{"formula": "MoP2", "sg": "Pa-3", "xc": "optB86b-vdW", "electronic density of states near the Fermi level (within about 0.4 eV) [states/eV per atom]": 0.891, "spin polarization near EF [%]": 43.25, "largest single-site spin moment (m_max) [Bohr magnetons]": 1.775}
{"formula": "Li4LuSc3Te8", "sg": "C2/m", "xc": "r2SCAN", "formation energy per atom [eV per atom]": -1.38}
{"formula": "Sc4CoAg3", "sg": "P4/mmm", "case": "uniaxial strain ε = +1.2% along [001]", "xc": "AM05", "net spin moment [Bohr magnetons per atom]": 0.00}
{"formula": "ZrPdAuPb", "sg": "F-43m", "xc": "r2SCAN", "average volume per atom [Å3/atom]": 19.8}
{"formula": "HfTa2VC3", "sg": "R3m", "xc": "PBEsol+DMFT", "largest screened d-shell local moment in the paramagnetic phase [Bohr magnetons]": 0.356, "largest unscreened (instantaneous) d-shell local moment [Bohr magnetons]": 1.843, "quasiparticle mass renormalisation": 1.155}
{"formula": "CaTiIrAl", "sg": "P4/nmm", "case": "-1% biaxial strain in the (110) plane", "xc": "PBEsol", "calculated VBM–CBM gap [eV]": 0.00}
{"formula": "CoNiGeSi3", "sg": "R3m", "xc": "HSE06", "average volume per atom [Å3/atom]": 13.0}
{"formula": "Mg3Cd3S4Se2", "sg": "P3m1", "case": "+3% biaxial strain in the (0001) plane, other dimensions held", "xc": "HSE06", "conduction-band effective mass [m₀]": 0.20}